First-principles data

Calculations on a C atom (in C6H18ClGaSbSi2; bonded to 3 H and Si; one of 6 alike) of the adsorbed product of the step O-GaCl2* + Sb(SiMe3)3 → O-GaCl(Sb(SiMe3)2)* + SiMe3Cl (earlier: GaCl3 monomer binds at O-H and loses Cl as HCl) on α-cristobalite SiO2 (101) with silanol number αOH = 4.9 nm⁻² (single silanols) (coverage 0.61 per nm²) with r2SCAN ΔSCF on r2SCAN+rVV10 geometries (remark: its lab check passed, but had no case like this; the product may have lower forms; less sure, as electrons probably drifted into a level that the hole pulls down) yield a core-level C 1s binding energy (from the vacuum level of the adsorbate-free surface, calibrated to one measured line) of 289.61 eV.